First-principles data

Formula & Space group & Theory & Debye temperature (elastic) [K] \\
\hline
cubic VMnFeGa & F-43m & GGA-PBEsol & 552.7 \\
orthorhombic Ga$_4$SnSb$_2$S & Fmm2 & GGA-PBEsol & 248.1 \\
Cs3TlGa2O6 & C2/m & r²SCAN & 279.4 \\
monoclinic Rb$_2$PbGe$_2$Se$_4$ & C2/m & PET-OMat-S (machine-learned potential) & 147.6 \\